First-principles data

| compound | symmetry | case | functional | remark | result |
|---|---|---|---|---|---|
| hexagonal Ti₃Cu₄Ge₂ | P-62m | (10-10) surface, slab thickness = 10.6 Å | r2SCAN | - | work function 3.68 eV |
| cubic TaMnRuGa | F-43m | Va_Mn (q = 0) defect, simulation box of 32 atoms | PBEsol | - | density of states within about 0.4 eV of the Fermi level 0.812 states/eV per atom; spin polarisation near the Fermi level -40.71 %; net spin moment of the cell 5.896 μB; largest spin moment on one atom 2.558 μB |
| trigonal GdNiZn | P31m | Al_Ni defect (9-fold site), 1 out of 9 | PBEsol | - | substitution energy 0.58 eV |
| InAlS2 | C2/m | - | HSE06 | - | density of states within about 0.2 eV of the Fermi level 0.021 states/eV per atom |
| triclinic Ti₂Al₅ | P-1 | Nᵢ (q = 0) defect, simulation box of 28 atoms | rev-vdW-DF2 | - | density of states within about 0.4 eV of the Fermi level 0.585 states/eV per atom |
| InPbClI2 | Cmcm | sheet, 1 layer | N12-SX | - | calculated smallest direct gap 3.257 eV |
| In6GaBi2 | - | (001) film, about 8 Å thick (on the ordered crystal's own axes), with Sn for the outermost In | HSE06 | doubtful | density of states within about 0.2 eV of the Fermi level 0.496 states/eV per atom |
| orthorhombic Hf₂SnSiO₈ | Imm2 | - | TASK | - | hole mass (harmonic mean over directions) 1.535 m_e |